Simulation summary

With r2SCAN, we obtain for germanium at the (112̄1)[11̄00] symmetric tilt grain boundary in hcp ruthenium (replacing Ru at the most compressed boundary site, coverage of one solute atom per 0.84 nm²) (remark: this method missed its lab check) an E_seg relative to a substitutional site in bulk Ru (negative if bound) of -0.15 eV.